First-principles data

* MnCo$_{4}$Al$_{3}$ in Im-3m: DFT-r2SCAN compression modulus 185 GPa
* Rh3Ge7 in Im-3m: DFT-r2SCAN compression modulus 140 GPa
* CaCu$_{2}$O$_{3}$ in Pmmn: r2SCAN+U compression modulus 64 GPa
* Nb2Se in C2/m: DFT-r2SCAN compression modulus 128 GPa
* CuCdO$_{2}$ in P2/c: r2SCAN+U compression modulus 146 GPa
* Li$_{13}$Ti$_{15}$C$_{135}$ in Cmmm: DFT-r2SCAN compression modulus 139 GPa
* Nb$_{12}$CrGa$_{5}$C$_{6}$ in P-62m: DFT-r2SCAN compression modulus 178 GPa
* TiMo3B8 in R3m: DFT-r2SCAN compression modulus 299 GPa
* Sc$_{2}$WCoOs$_{4}$B$_{2}$ in P4/mbm: DFT-r2SCAN compression modulus 279 GPa
* Ca$_{2}$GaZr$_{2}$N$_{5}$ in P3m1: DFT-r2SCAN compression modulus 174 GPa
* La$_{5}$Cu$_{4}$GaAl$_{15}$ in P1: DFT-r2SCAN compression modulus 84 GPa
* Zn$_{2}$GeS$_{4}$ in I-4: DFT-r2SCAN compression modulus 51 GPa
* MgFeAl$_{2}$ in Cmcm: DFT-r2SCAN compression modulus 74 GPa
* Al$_{3}$O$_{4}$(OH) in Cc: DFT-r2SCAN compression modulus 211 GPa
* Fe$_{8}$Ti$_{3}$O$_{18}$ in P3: r2SCAN+U compression modulus 191 GPa
* MgAl$_{2}$Se$_{4}$ in P-3m1: r2SCAN+rVV10 compression modulus 37 GPa